DFT results

r2SCAN+rVV10 gives wurtzite AlN:Hf with 6.25% cation-site substitution and 2.08% of cation sites vacant for charge compensation ((0001) film, equibiaxial strain +1%, one SQS realization (Al44Hf3N48), lowest unconstrained path found for polarization switching in 48 f.u.) an average volume per cation in the transition-state structure of 21.84 Å^3, a c/a (TS) of 1.583 and a theoretical E_gap (at the transition state) of 3.06 eV.
harmonic transition-state theory on r2SCAN+rVV10//rev-vdW-DF2 predicts that the reaction RhCl(CO)* → RhCl* + CO* on Al/Rh-terminated RhAl(110) precovered with 4.0 Cl per nm² (1.01 nm² cell) (remark: the same calculation in rev-vdW-DF2 missed its lab check on clean surfaces' barriers; the layer rearranges into a higher form than its reference, and a lower one may exist; the barrier may be too high, as the path starts above the reactants' lowest state) has a log10(kf/s⁻¹) at 200 °C of 2.3, a log10(kf/s⁻¹) at 300 °C of 4.2 and a log10(kf/s⁻¹) at 400 °C of 5.5.
r2SCAN on HSE06 geometries gives a pair made of Ga-site Al and Ga-site Be in monoclinic gallium(III) oxide (charge +1, spin 1, on the Ga site with 4 O at a mean 1.84 Å and the Ga site with 6 O at a mean 2.00 Å, about C1 symmetry, nucleus: O with 1 Be at 1.80 Å and 2 Ga at 2.16 to 2.18 Å, with the most spin) a ¹⁷O quadrupolar coupling constant CQ of -12.4 MHz and a net spin within the atom's Voronoi cell of 0.857 electrons.
r2SCAN meta-GGA predicts that diamond-structure Ge (Fd-3m) in which Zn replaces 1.56% of the atoms (N_Zn = 6.8×10²⁰ cm⁻³) (periodic charge-neutral doping, pristine r2SCAN lattice constants, SOC not included, using the L-valley conduction band edge) (remark: the same calculation in HSE06 missed its lab check) has an optical band gap widening of the undoped host with the same number of holes in the rigid-band model of 0.923 eV, a Drude effective mass for an equal density of holes in the rigid bands of the undoped host of 0.316 m₀ and an unscreened plasma energy of the undoped host in the rigid-band approximation at the same hole concentration of 2.44 eV.